Computed values

With GGA-PBE, we obtain for an InScYN3(110) slab in I4mm (4.7 Å film) an E_vac − E_CBM of 3.05 eV.
Calculations on a 2D sheet of SnSSe in C2/m (2 layers) with PBE+D3(BJ) yield an E_vac − E_CBM of 5.26 eV.